Calculated properties

amorphous SiO2 between W(110) electrodes with 1.8 more O per nm², model's only W atom bonded to eight W and three O in the electrode in a stack
functional: PBEsol on r²SCAN geometries
remark: atoms' shifts narrowly missed their lab check; one small model of the interface; the stack has a lower, rebuilt form
initial-state W 4f binding-energy shift (relative to the mean line inside the electrode): 0.74 eV